Calculations on In2HSe3I in Cm with r²SCAN+rVV10 yield a formation energy of -0.45 eV/atom. Calculations on OsTc2C in P-6m2 with DFT-r2SCAN yield a formation energy of -0.07 eV/atom. Calculations on SrSbS2Cl in Pnma with DFT-r2SCAN yield a formation energy of -1.48 eV/atom. Calculations on Zn2CuSr2P3 in P63/mmc with DFT-r2SCAN yield a formation energy of -0.89 eV/atom. Calculations on RbF3 in I41/amd with r²SCAN+rVV10 yield a formation energy of -1.46 eV/atom. Calculations on SnICl in P21/c with rev-vdW-DF2 yield a formation energy of -0.85 eV/atom. With DFT-PBEsol, we obtain for Al3CuPd4 in Im-3m a formation energy of -0.75 eV/atom. Calculations on PdAgCsCl6 in F-43m with DFT-r2SCAN yield a formation energy of -0.97 eV/atom. Calculations on CoLi2N in P6/mmm with DFT-r2SCAN yield a formation energy of -0.34 eV/atom. With r²SCAN+rVV10, we obtain for Zr2N2ICl in Pmm2 a formation energy of -1.89 eV/atom. With DFT-r2SCAN, we obtain for ScCoAg4O4 in P2/m a formation energy of -1.29 eV/atom. With DFT-r2SCAN, we obtain for Rh6CdAs4 in P-6m2 a formation energy of -0.48 eV/atom. Calculations on Al3CuPd2Lu3 in P-62m with DFT-r2SCAN yield a formation energy of -0.78 eV/atom. Calculations on PdCsH4 in P4/mmm with r²SCAN+rVV10 yield a formation energy of -0.17 eV/atom. With DFT (LDA), we obtain for CsTa3Te3 in P21/m a formation energy of -0.47 eV/atom. With DFT-r2SCAN, we obtain for Be2Ni3Si4 in I-4m2 a formation energy of -0.32 eV/atom. With DFT-r2SCAN, we obtain for AgLaO2 in R-3m a formation energy of -2.37 eV/atom. Calculations on CuAgI2 in P-4m2 with r²SCAN+D4 yield a formation energy of -0.21 eV/atom. Calculations on AlY2Ge2 in P4/mbm with DFT-r2SCAN yield a formation energy of -0.80 eV/atom. With DFT-r2SCAN, we obtain for V2H in I41/amd a formation energy of -0.18 eV/atom. Calculations on GeICl in Pnma with DFT-r2SCAN yield a formation energy of -0.54 eV/atom. When ThC2 (monoclinic, C2/c) is measured, the formation enthalpy is -117.2 kJ/mol (298 K). Calculations on ThC2 in I4/mmm with DFT-PBEsol yield a formation energy of -0.23 eV/atom. Calculations on SrLi4N2 in Pmmm with DFT-r2SCAN yield a formation energy of -0.52 eV/atom. Calculations on BiSn in Fm-3m with r²SCAN+rVV10 yield a formation energy of 0.07 eV/atom.